{"formula": "Au", "sg": "Fm-3m", "xc": "WC", "density of states within about 0.4 eV of the Fermi level [states/eV per atom]": 0.305}
{"formula": "MoCr2Si", "sg": "Ama2", "xc": "DFT-PBEsol", "density of states within about 0.4 eV of the Fermi level [states/eV per atom]": 0.688}
{"formula": "fluorite-type lutetium dihydride", "sg": "Fm-3m", "case": "point defect Ti(Lu), 1 in 8", "xc": "optB88-vdW", "density of states within about 0.4 eV of the Fermi level [states/eV per atom]": 0.222}
{"formula": "MoTiS4", "sg": "P-6m2", "case": "point defect N(S) (next to 3 Ti), 1 in 16", "xc": "DFT (LDA)", "remark": "doubtful: the average over energy may be far from the value at the Fermi level itself, and can even change the other way", "density of states within about 0.4 eV of the Fermi level [states/eV per atom]": 0.200}
{"formula": "GeSc2Se2Te2", "sg": "R3m", "case": "point defect Cl(Se) (3-fold site), 1 in 8", "xc": "DFT-r2SCAN", "density of states within about 0.4 eV of the Fermi level [states/eV per atom]": 0.279}
{"formula": "PtMg2Li", "sg": "R-3m", "case": "under +2% of biaxial strain in the (111) plane", "xc": "DFT-PBE", "density of states within about 0.4 eV of the Fermi level [states/eV per atom]": 0.356}
{"formula": "TiNbC2", "sg": "R-3m", "case": "B substituting for C, 12.5% B", "xc": "PW91", "density of states within about 0.4 eV of the Fermi level [states/eV per atom]": 0.310}
{"formula": "NbTa2N3", "sg": "P-6", "case": "point defect W(Ta) (3-fold site), 1 in 12", "xc": "LAK", "density of states within about 0.4 eV of the Fermi level [states/eV per atom]": 0.132}
{"formula": "SrHfSb2", "sg": "R-3m", "case": "Ge substituting for Sb, 1 in 14", "xc": "DFT (LDA)", "density of states within about 0.4 eV of the Fermi level [states/eV per atom]": 0.266}
{"formula": "β-silver telluride", "xc": "DFT-PBEsol", "density of states within about 0.4 eV of the Fermi level [states/eV per atom]": 0.139}
{"formula": "TaW2", "sg": "P-3m1", "xc": "LAK", "density of states within about 0.4 eV of the Fermi level [states/eV per atom]": 0.492}
{"formula": "Nb4C3N", "sg": "Fmm2", "xc": "DFT-PBE", "density of states within about 0.4 eV of the Fermi level [states/eV per atom]": 0.657}
{"formula": "RuScP", "sg": "P-62m", "xc": "rSCAN", "density of states within about 0.4 eV of the Fermi level [states/eV per atom]": 0.333}
{"formula": "Si6C5Ge", "sg": "Pmm2", "xc": "DFT (LDA)", "density of states within about 0.4 eV of the Fermi level [states/eV per atom]": 0.079}
{"formula": "Sn6C5Ge", "sg": "P3m1", "case": "Ga substituting for Sn (site 3 of 6), 5.56% Ga", "xc": "r2SCAN+rVV10", "density of states within about 0.4 eV of the Fermi level [states/eV per atom]": 0.067}
{"formula": "AlIn3N3Sb", "sg": "Pmm2", "case": "point defect Al(Sb)^{0}, 32-atom cell", "xc": "DFT-PBEsol", "density of states within about 0.4 eV of the Fermi level [states/eV per atom]": 0.126}
{"formula": "FeB-type thorium monosilicide", "case": "point defect Y(Th), 1 in 16", "xc": "DFT-PBEsol", "density of states within about 0.4 eV of the Fermi level [states/eV per atom]": 0.758}
{"formula": "molybdenum mononitride", "sg": "P63/mmc", "case": "point defect W(Mo) (site 2 of 2), 6.25% W", "xc": "DFT-r2SCAN", "density of states within about 0.4 eV of the Fermi level [states/eV per atom]": 0.403}
{"formula": "GeSi5C5Sn", "sg": "P3m1", "case": "neutral Si vacancy (site 3 of 5), 36-atom cell", "xc": "DFT-PBEsol", "density of states within about 0.4 eV of the Fermi level [states/eV per atom]": 0.164}
{"formula": "V3Al3C4O4", "sg": "Pm", "case": "point defect v(O)^{0} (next to 3 V), 28-atom cell", "xc": "optB88-vdW", "density of states within about 0.4 eV of the Fermi level [states/eV per atom]": 0.364, "spin polarisation near the Fermi level [%]": 52.39, "net spin moment of the cell [μB]": 4.674, "largest spin moment on one atom [μB]": 1.383}
{"formula": "TaTiCN", "sg": "R3m", "xc": "PBEsol+SOC", "density of states within about 0.4 eV of the Fermi level [states/eV per atom]": 0.336}
{"formula": "PtCo2Fe3", "sg": "Cmmm", "xc": "DFT-r2SCAN", "density of states within about 0.4 eV of the Fermi level [states/eV per atom]": 0.833, "spin polarisation near the Fermi level [%]": -68.45, "largest spin moment on one atom [μB]": 2.945}
{"formula": "MoTiLa2N4", "sg": "P-6m2", "xc": "DFT-r2SCAN", "density of states within about 0.4 eV of the Fermi level [states/eV per atom]": 0.250}
{"formula": "CoTiSi", "sg": "Pnma", "xc": "DFT-PBE", "density of states within about 0.4 eV of the Fermi level [states/eV per atom]": 0.794}